Simulation summary

trigonal CdAs<sub>2</sub>O<sub>6</sub> (#162) by r2SCAN => mean atoms-in-molecules (AIM) basin volume for Cd 14.3 Å³, mean atoms-in-molecules (AIM) basin volume for As 5.8 Å³, mean atoms-in-molecules (AIM) basin volume for O 12.3 Å³